{"compound": "Ni3RbSe4", "space_group": "P6/mmm", "method": "r2SCAN meta-GGA", "ΔE vs. competing phases [meV per atom]": 40, "electronic density of states at the Fermi level N(E_F) [per eV per atom]": 0.52}
{"compound": "rubidium hexafluoroantimonate (RbSbF6)", "space_group": "R-3", "method": "r2SCAN meta-GGA", "ΔE vs. competing phases [meV per atom]": -272}
{"compound": "LiKO", "space_group": "Cmce", "method": "r2SCAN+U", "ΔE vs. competing phases [meV per atom]": 8}
{"compound": "iodine heptafluoride (IF7)", "space_group": "Pmn2_1", "method": "r2SCAN+rVV10", "ΔE vs. competing phases [meV per atom]": -107}
{"compound": "NiYCaH5", "space_group": "Imm2", "method": "r2SCAN meta-GGA", "ΔE vs. competing phases [meV per atom]": 32, "electronic density of states at the Fermi level N(E_F) [per eV per atom]": 0.20}
{"compound": "CuS", "space_group": "Cm", "method": "r2SCAN meta-GGA", "ΔE vs. competing phases [meV per atom]": 12, "cohesive energy [eV/atom]": 3.71, "electronic density of states at the Fermi level N(E_F) [per eV per atom]": 0.28, "expt.": "CuS (P63/mmc): cohesive energy = 670.2 kJ/mol (298 K)"}
{"compound": "Rh2Pd2Be3Al", "space_group": "P4/mmm", "method": "r2SCAN meta-GGA", "ΔE vs. competing phases [meV per atom]": 6, "electronic density of states at the Fermi level N(E_F) [per eV per atom]": 0.16}
{"compound": "Li3N2H4Br", "space_group": "Immm", "method": "HSE06+D3", "ΔE vs. competing phases [meV per atom]": 46}
{"compound": "LaRhBi", "space_group": "F-43m", "method": "r2SCAN+rVV10", "ΔE vs. competing phases [meV per atom]": 80, "electronic density of states at the Fermi level N(E_F) [per eV per atom]": 1.85}
{"compound": "Cs2MgTe2O6", "space_group": "R-3m", "method": "r2SCAN+rVV10", "ΔE vs. competing phases [meV per atom]": 28}
{"compound": "WMnP2", "space_group": "P63/mmc", "method": "r2SCAN meta-GGA", "ΔE vs. competing phases [meV per atom]": -23, "electronic density of states at the Fermi level N(E_F) [per eV per atom]": 0.43}
{"compound": "SnTl2P2S6", "space_group": "P-3", "method": "rev-vdW-DF2", "ΔE vs. competing phases [meV per atom]": 38}
{"compound": "TiMgB4", "space_group": "P6/mmm", "method": "r2SCAN meta-GGA", "ΔE vs. competing phases [meV per atom]": 24, "electronic density of states at the Fermi level N(E_F) [per eV per atom]": 0.13}
{"compound": "PdLiH", "space_group": "P4/mmm", "method": "r2SCAN meta-GGA", "ΔE vs. competing phases [meV per atom]": 17, "electronic density of states at the Fermi level N(E_F) [per eV per atom]": 0.14}
{"compound": "PtPdAc2", "space_group": "Amm2", "method": "r2SCAN meta-GGA", "ΔE vs. competing phases [meV per atom]": 7, "electronic density of states at the Fermi level N(E_F) [per eV per atom]": 0.63}
{"compound": "CuDyOTe", "space_group": "P4/nmm", "method": "r2SCAN meta-GGA", "ΔE vs. competing phases [meV per atom]": 44}
{"compound": "Tl2LiCs2Cl5", "space_group": "I-4m2", "method": "r2SCAN+rVV10", "ΔE vs. competing phases [meV per atom]": 27}
{"compound": "Be3NiCo2", "space_group": "Cmcm", "method": "r2SCAN meta-GGA", "ΔE vs. competing phases [meV per atom]": 0, "electronic density of states at the Fermi level N(E_F) [per eV per atom]": 0.41}
{"compound": "Bi2TlNa", "space_group": "P4/mmm", "method": "r2SCAN+rVV10", "ΔE vs. competing phases [meV per atom]": 13, "electronic density of states at the Fermi level N(E_F) [per eV per atom]": 0.39}
{"compound": "CdHgSiTe4", "space_group": "Pc", "method": "r2SCAN+rVV10", "ΔE vs. competing phases [meV per atom]": 2}
{"compound": "AlWSc2C2", "space_group": "P6_3/mmc", "method": "r2SCAN meta-GGA", "ΔE vs. competing phases [meV per atom]": 13}
{"compound": "yttrium metaborate (YB3O6)", "space_group": "P1", "method": "r2SCAN meta-GGA", "ΔE vs. competing phases [meV per atom]": 35}
{"compound": "palladium hydride (PdH)", "space_group": "P3m1", "method": "r2SCAN meta-GGA", "ΔE vs. competing phases [meV per atom]": 29, "electronic density of states at the Fermi level N(E_F) [per eV per atom]": 0.22}
{"compound": "TiAlO3I", "space_group": "R-3", "method": "r2SCAN meta-GGA", "ΔE vs. competing phases [meV per atom]": 109}
{"compound": "Pb2BaS3", "space_group": "I4/mmm", "method": "r2SCAN+rVV10", "ΔE vs. competing phases [meV per atom]": 20}
{"compound": "AuAgI2", "space_group": "C2", "method": "r2SCAN meta-GGA", "ΔE vs. competing phases [meV per atom]": 31}
{"compound": "sodium tetrafluoroaluminate (NaAlF4)", "space_group": "Cmcm", "method": "r2SCAN meta-GGA", "ΔE vs. competing phases [meV per atom]": 10}
{"compound": "Cu2HfP2", "space_group": "P-3m1", "method": "r2SCAN meta-GGA", "ΔE vs. competing phases [meV per atom]": -64}
{"compound": "CdLiKSe2", "space_group": "P3m1", "method": "r2SCAN+rVV10", "ΔE vs. competing phases [meV per atom]": -18}
{"compound": "GeOs2AsS2", "space_group": "Cm", "method": "r2SCAN meta-GGA", "ΔE vs. competing phases [meV per atom]": 41}
{"compound": "CsGeVO4", "space_group": "P3m1", "method": "r2SCAN+rVV10", "ΔE vs. competing phases [meV per atom]": 31}
{"compound": "AlBeBaI7", "space_group": "P1", "method": "r2SCAN+rVV10", "ΔE vs. competing phases [meV per atom]": 42}